Computed values

| crystal | symmetry | method | average volume per atom [Å^3/atom] |
|---|---|---|---|
| V6CoSi7 | P4/mmm | GGA-PBEsol | 12.1 |